Calculated properties

* aqueous conversion of [MoO3(C7H4O3)(H2O)]²⁻ (distorted octahedral, singlet, ligand bound by 1 carboxyl O and 1 phenolic O) to [MoO3(C7H4O3)]²⁻ (trigonal bipyramidal, singlet, ligand bound by 1 carboxyl O and 1 phenolic O), balanced by liquid water; ligand, in any protonation state: salicylate: ωB97M-V/SMD//B3LYP-D4 with no outer waters (remark: not checked against measurements) standard-state Gibbs free energy change (25 °C) -11.6 kJ/mol
* aqueous conversion of [Mg(NO3)(OH)(H2O)4] (octahedral, singlet, ligand bound by 1 O) to [Mg(NO3)(OH)(H2O)3] (octahedral, singlet, ligand bound by 2 O), balanced by liquid water; ligand, in any protonation state: nitrate: LC-ωPBE-D3(BJ)/SMD//B3LYP-D4 with no outer waters (remark: not checked against measurements) standard-state Gibbs free energy change (25 °C) -7.5 kJ/mol
* the aqueous conversion of [In(C3H2O4)3]³⁻ (octahedral, singlet, ligand bound by 6 carboxyl O) to [In(C3H2O4)3(H2O)]³⁻ (octahedral, singlet, ligand bound by 5 carboxyl O), balanced by liquid water; ligand, in any protonation state: malonate: ωB97M-V/SMD//B3LYP-D4 with no outer waters (remark: not checked against measurements) standard-state Gibbs free energy change (25 °C) 30.9 kJ/mol
* aqueous conversion of [Co(C7H3NO4)(H2O)3] (distorted octahedral, quartet, ligand bound by 2 carboxyl O and 1 ring N) to [Co(C7H3NO4)(H2O)4] (octahedral, quartet, ligand bound by 1 carboxyl O and 1 ring N), balanced by liquid water; ligand, in any protonation state: dipicolinate: LC-ωPBE-D3(BJ)/SMD//B3LYP-D4 with no outer waters (remark: not checked against measurements) standard-state Gibbs free energy change (25 °C) 23.0 kJ/mol
* the aqueous conversion of [Pb(C2H7NO)2(H2O)2]²⁺ (pentagonal pyramidal, singlet, ligand bound by 2 alcohol OH and 2 amine N, protonated at coordinated alcohol O ×2) to [Pb(C2H7NO)2(H2O)]²⁺ (square pyramidal, singlet, ligand bound by 2 alcohol OH and 2 amine N, protonated at coordinated alcohol O ×2), balanced by liquid water; ligand, in any protonation state: ethanolamine: ωB97M-V/SMD//B3LYP-D4 with 12 explicit outer waters and a learned potential's vibrations (remark: not checked against measurements; unsure by about 10 kJ/mol) standard-state Gibbs free energy change (25 °C) 5.0 kJ/mol
* aqueous conversion of [Ba(C4H4O6)(OH)(H2O)5]⁻ (distorted dodecahedral, singlet, ligand bound by 2 carboxyl O, protonated at alcohol O ×2) to [Ba(C4H4O6)(OH)(H2O)6]⁻ (tricapped trigonal prismatic, singlet, ligand bound by 2 alcohol OH, protonated at coordinated alcohol O ×2), balanced by liquid water; ligand, in any protonation state: L-tartrate: ωB97M-V/SMD//B3LYP-D4 with no outer waters (remark: not checked against measurements) standard-state Gibbs free energy change (25 °C) 24.6 kJ/mol
* the aqueous conversion of [TiO(C2H4NO2)2(OH)2]²⁻ (distorted octahedral, singlet, ligand bound by 2 amine N and 1 carboxyl O) to [TiO(C2H4NO2)2(OH)2]²⁻ (octahedral, singlet, ligand bound by 1 amine N and 2 carboxyl O), ligand, in any protonation state: glycinate: LC-ωPBE-D3(BJ)/SMD//B3LYP-D4 with no outer waters (remark: not checked against measurements) standard-state Gibbs free energy change (25 °C) -1.5 kJ/mol
* aqueous conversion of [Mn(C3H4N2)2(H2O)4]²⁺ (octahedral, sextet, ligand bound by 2 ring N, protonated at ring N ×2) to [Mn(C3H4N2)2(H2O)3]²⁺ (trigonal bipyramidal, sextet, ligand bound by 2 ring N, protonated at ring N ×2), balanced by liquid water; ligand, in any protonation state: imidazole: ωB97M-V/SMD//B3LYP-D4 with no outer waters (remark: not checked against measurements) standard-state Gibbs free energy change (25 °C) 7.7 kJ/mol
* the aqueous conversion of [In(H2PO4)3(H2O)3] (octahedral, singlet, ligand bound by 3 phosphoryl O, protonated at phosphoryl O ×6) to [In(H2PO4)3(H2O)4] (capped trigonal prismatic, singlet, ligand bound by 3 phosphoryl O, protonated at phosphoryl O ×6), balanced by liquid water; ligand, in any protonation state: phosphate: ωB97M-V/SMD//B3LYP-D4 with 12 explicit outer waters and a learned potential's vibrations (remark: not checked against measurements; unsure by about 10 kJ/mol) standard-state Gibbs free energy change (25 °C) 38.0 kJ/mol
* aqueous conversion of [TiCl(OH)(H2O)4]⁺ (octahedral, doublet) to [TiCl(OH)(H2O)3]⁺ (trigonal bipyramidal, doublet), liquid water as the balancing species: PBE0-D3(BJ)/SMD//B3LYP-D4 with no outer waters (remark: not checked against measurements) standard-state Gibbs free energy change (25 °C) 16.3 kJ/mol
* aqueous conversion of [Hf(C2H4NO2)(C2H5NO2)(OH)(H2O)3]²⁺ (pentagonal bipyramidal, singlet, ligand bound by 1 amine N and 2 carboxyl O, protonated at amine N) to [Hf(C2H4NO2)(C2H5NO2)(OH)(H2O)4]²⁺ (dodecahedral, singlet, ligand bound by 1 amine N and 2 carboxyl O, protonated at amine N), balanced by liquid water; ligand, in any protonation state: glycinate: LC-ωPBE-D3(BJ)/SMD//B3LYP-D4 with no outer waters (remark: not checked against measurements) standard-state Gibbs free energy change (25 °C) 15.4 kJ/mol
* aqueous conversion of [WO2(C7H4O3)(OH)2]²⁻ (distorted octahedral, singlet, ligand bound by 1 carboxyl O and 1 phenolic O) to [WO2(C7H5O3)(OH)3]²⁻ (octahedral, singlet, ligand bound by 1 carboxyl O, protonated at phenolic O), balanced by liquid water; ligand, in any protonation state: salicylate: ωB97M-V/SMD//B3LYP-D4 with no outer waters (remark: not checked against measurements) standard-state Gibbs free energy change (25 °C) 27.5 kJ/mol